| compound | system | method | remark | dissociation energy at 0 K [eV] |
|---|---|---|---|---|
| gas-phase dissociation PtHMe(cod)⁻ → PtH(cod) + CH3⁻ | cod: 1,5-cyclooctadiene | ωB97M-V//ωB97X-D3(BJ) | not checked against measurements; the ion is at best metastable; a dipole-bound anion wouldn't show in this basis | 2.91 |
| the gas-phase dissociation SeCl(NHtBu)⁺ → SeCl⁺ + NHtBu | - | ωB97M-V//ωB97X-D3(BJ) | not checked against measurements; the ion is at best metastable | 3.75 |
| gas-phase dissociation Si(GeH3)(NMe2)3⁺ → Si(GeH3)(NMe2)2 + NMe2⁺ (rearranged) | - | ωB97M-V//ωB97X-D3(BJ) | not checked against measurements | 2.39 |
| the gas-phase dissociation WHEt5⁻ (rearranged) → WEt5⁻ (rearranged) + H | - | ωB97M-V//ωB97X-D3(BJ) | not checked against measurements | 2.38 |
| gas-phase dissociation AsH(NEt2)2⁺ → As(NEt2)2⁺ + H | - | ωB97M-V//ωB97X-D3(BJ) | not checked against measurements | 1.37 |
| gas-phase dissociation Zn(SMe)2⁺ → Zn(SMe) + SMe⁺ (rearranged) | - | ωB97M-V//ωB97X-D3(BJ) | not checked against measurements | 2.44 |
| the gas-phase dissociation MoO2Cl2(thf)⁻ (in loosely held pieces) → MoO2Cl2⁻ + THF | thf: tetrahydrofuran | ωB97M-V//ωB97X-D3(BJ) | not checked against measurements | 0.34 |
| the gas-phase dissociation TiEt4⁻ → TiEt3⁻ (rearranged) + C2H5 | - | ωB97M-V//ωB97X-D3(BJ) | not checked against measurements; a ground state's spin is unsure | 2.81 |
| the gas-phase dissociation SiCpF2⁻ → SiF2⁻ + Cp | - | ωB97M-V//ωB97X-D3(BJ) | not checked against measurements | 2.98 |
| gas-phase dissociation NiH(iPr-amd)⁻ → Ni(iPr-amd)⁻ (rearranged) + H | iPr-amd: N,N'-diisopropylacetamidinato | ωB97M-V//ωB97X-D3(BJ) | not checked against measurements; spin-contaminated; lacks the spin-orbit correction | 3.28 |
| gas-phase dissociation PMe2(NEtMe)⁺ → PMe(NEtMe)⁺ + CH3 | - | ωB97M-V//ωB97X-D3(BJ) | not checked against measurements | 1.92 |
| gas-phase dissociation Ti(NMe2)3(OSiH3)⁻ → Ti(NMe2)2(OSiH3) + NMe2⁻ | - | ωB97M-V//ωB97X-D3(BJ) | not checked against measurements | 3.38 |